Simulation summary

Within DFT-LDA, C38H22 (P21/c, No. 14) (under 2 GPa) is found to have a calculated band gap of 1.25 eV.

Within PBEsol+DMFT, LaMnGe (P4/nmm, No. 129) (+1% [001] uniaxial strain) is found to have a largest lasting moment of a d shell in the paramagnet of 2.528 μB and a largest instantaneous moment of a d shell of 2.999 μB.